Calculated properties

Formula & System & Theory & Remark & Shortest bond length between an Mo atom of the adsorbate and an H atom of the surface [Å] & Largest-magnitude change in Mo-Cl bond length on adsorption (signed) [Å] \\
\hline
MoCl$_5$ adsorbed on H-terminated Ge(100)-(2×1) with one H per dimer atom & intact molecule, surface coverage 0.78 nm^-2 & r2SCAN+rVV10 & the gap nearly closes, so it's sensitive to the cell and method & 1.96 & 0.084 \\